Computed values

optB86b-vdW run on Pd2Pt [P-3m1, #164] finished: net magnetization = 0.00 μB per atom
r2SCAN run on VRe [Pm-3m, #221] finished: cell volume per atom = 13.8 Å³ per atom
r2SCAN run on AlSi4C4N [Cmc2_1, #36] finished: cell volume per atom = 10.4 Å³ per atom
r2SCAN's bands with HSE06's correction to the gap (with spin-orbit coupling) run on Li3ScTi4Co2Ni3Ge5 [C2, #5], temperature: 600, doping: 21 finished: calculated Eg with SOC (negative values indicate band overlap) = 1.15 eV